Interstitial Co in 4H-SiC in P63mc (4H polytype, charge +1, spin 1, about C3v symmetry) was studied in r²SCAN on HSE06 geometries, where its spin population summed over all C atoms equals 0.26 electrons, its spin population summed over all Co atoms equals 1.59 electrons and its spin population summed over all Si atoms equals 0.15 electrons.